Computed values

Cu2 La2 O2 S1 Te1 (space group P4mm) was studied in r2SCAN meta-GGA (remark: signs depend on the cell's orientation), where its Pockels coefficient (r51) equals 2.92 pm/V, its Pockels coefficient (r33) equals 1.60 pm/V and its Pockels coefficient (r13) equals -0.64 pm/V.
Within r2SCAN meta-GGA, PZT 60/40 (Pb5Zr3Ti2O15) (space group Cm) (remark: signs depend on the cell's orientation) is found to have a Pockels coefficient (r33) of 13.3 pm/V, a Pockels coefficient (r62) of -10.7 pm/V, a Pockels coefficient (r51) of 10.7 pm/V, a Pockels coefficient (r42) of 10.6 pm/V, a Pockels coefficient (r21) of -7.32 pm/V and a Pockels coefficient (r13) of 6.23 pm/V.